At the r²SCAN level, WK3N3 (space group C2/m, No. 12) shows a magnetization M of 0.00 Bohr magnetons per atom.
According to r²SCAN, copper aluminum dioxide (CuAlO2) (space group I-4m2, No. 119) has a rigidity modulus of 31 GPa and a modulus of elasticity of 86 GPa.
According to HSE, Bi2GeO5 (space group Cmc2_1, No. 36) has a calculated band gap Eg of 3.76 eV. As measured, Bi2GeO5 (orthorhombic, Cmc21) has an optical gap of 3.35 eV (powder, nanostructure, from absorption edge near 370 nm, nanosheet microflowers, UV-vis diffuse reflectance).
At the r²SCAN level, lithium niobate-type zinc metagermanate shows a volume per atom of 9.5 Å3/atom.